Calculated properties

Q: What does HSE06 give for monoclinic RbNaP2O6 [C2, monoclinic]?
A: The calculated lowest direct bandgap is 7.25 eV.

Task: estimate the r²SCAN result for rhombohedral CdZn(CO3)2 [R-3, rhombohedral].
Answer: calculated lowest direct bandgap 4.76 eV

Task: estimate the r²SCAN result for monoclinic Ag5Zn2Fe3O10 [C2/m, monoclinic].
Answer: calculated lowest direct bandgap 0.49 eV

Q: What does r²SCAN give for orthorhombic CsAuSb [Cmce, orthorhombic]?
A: The calculated lowest direct bandgap is 1.12 eV.

Q: What does HSE06 give for tetragonal Cs2HgPdCl6 [I4/mmm, tetragonal]?
A: The calculated lowest direct bandgap is 3.05 eV, the mass per unit volume is 4.09 g/cm³ and the energy relative to the most stable decomposition products is 6 meV atom⁻¹.

Q: What does r2SCAN+rVV10 give for CrThS3 [Pnma]?
A: The calculated lowest direct bandgap is 0.71 eV.

Q: What does HSEsol give for Sr2PI [R-3m]?
A: The calculated lowest direct bandgap is 2.32 eV, the mass per unit volume is 4.11 g/cm³ and the energy relative to the most stable decomposition products is -71 meV atom⁻¹.

Q: What does HSE06+D3 give for Zn2TiSe4 [I-42m]?
A: The calculated lowest direct bandgap is 3.11 eV, the mass per unit volume is 4.84 g/cm³ and the energy relative to the most stable decomposition products is 195 meV atom⁻¹.

Q: What does HSE06 give for triclinic Li3La3W2O12 [P1, triclinic]?
A: The calculated lowest direct bandgap is 4.70 eV.

Task: estimate the HSE06 result for MgBeScF7 [R3].
Answer: calculated lowest direct bandgap 9.37 eV, mass per unit volume 1.92 g/cm³ and energy relative to the most stable decomposition products 55 meV atom⁻¹

Experiment gives CsBF4 (Pnma) a density of 3.305 g/cm³ (barite type).
Q: What does r2SCAN0 give for orthorhombic CsBF4 [Pnma, orthorhombic]?
A: The calculated lowest direct bandgap is 11.37 eV, the mass per unit volume is 3.46 g/cm³ and the energy relative to the most stable decomposition products is -248 meV atom⁻¹.

Task: estimate the HSE06 result for rhombohedral BaPdF6 [R-3m, rhombohedral].
Answer: calculated lowest direct bandgap 4.36 eV